HSE06 gives a Ca_Hf-Ta_Hf pair in baddeleyite-type hafnium oxide (charge 0, spin 1/2, about C1 symmetry, nucleus: Hf with 7 O at 2.03 to 2.23 Å, 3.2 Å from the atom with the most spin) (remark: this charge is never the stable one; the isotropic part lacks core polarization) an A_iso(¹⁷⁷Hf) of -6.07 MHz and a ¹⁷⁷Hf anisotropic hyperfine parameter b (A∥ = a + 2b) of -0.25 MHz.